[transition-state theory on HSE06-D3(BJ)//r2SCAN+rVV10 with a ωB97M-V cluster correction] H/Ge(100)-(2×1) with H-Ge-Ge-H dimers, etch step (*Ge)2(*GeH)GeCl + H2O(g) → (*Ge)2GeCl(OH) + *GeH2 (H2O breaking the Ge-Ge dimer bond), lateral cell size: 1.28 nm² (remark: r2SCAN+rVV10 missed its lab check on barriers): log10 of the rate of crossing the barrier in s⁻¹ (from the gas at 1 Torr, per free site, 25 °C) = -15.9, log10 of the rate of crossing the barrier in s⁻¹ (from the gas at 1 Torr, per free site, 250 °C) = -8.0, log10 of the rate of crossing the barrier in s⁻¹ (from the gas at 1 Torr, per free site, 600 °C) = -3.6, log10 of the rate constant of crossing the barrier in s⁻¹ (from the adsorbed state, 25 °C) = -10.4, log10 of the rate constant of crossing the barrier in s⁻¹ (from the adsorbed state, 250 °C) = -1.0
[r2SCAN ΔSCF on r2SCAN+rVV10 geometries] amorphous HfO2 with 6.7 F per nm², surface Hf atom (bonded to 3 O and 3 F, and to N of the adsorbate; 2.7 Å below the adsorbate-free surface's top heavy atom) beside intact adsorbed NH3, coverage 0.84 per nm² (remark: its lab check passed, but had no case like this; one small patch, and a learned potential made the glass; the surface is metastable, as it has a lower form; its calibration, in a metal, may not carry over; a bond of the surface opens; less sure for a transition metal in a compound): core-level Hf 4f7/2 binding energy (from the vacuum level of the adsorbate-free surface, calibrated to one measured line) = 22.50 eV
[r2SCAN+rVV10] (101) face of α-cristobalite (SiO2) bearing 4.9 single silanols (≡Si–OH) per square nanometre, reaction O-SiH3* + H2Se → O-SiH2(SeH)* + H2 (co-reactant's ligand exchange; following O-H* + SiH3(NiPr2) → O-SiH3* + HNiPr2; the grafted Si is bonded to one O of the surface), computational cell spanning 1.63 nm^2: length of the new Si-Se bond in the product = 2.28 Å
[r²SCAN] rock-salt magnesium monoxide, gallium–vacancy complex (Ga_Mg–V_Mg), charge -1, atom: O with 5 Mg at 1.98 to 2.05 Å, 2.2 Å from the defect: Bader charge of O (ground state) = -1.65 e, change in the Bader charge of O (from the perfect crystal) = 0.02 e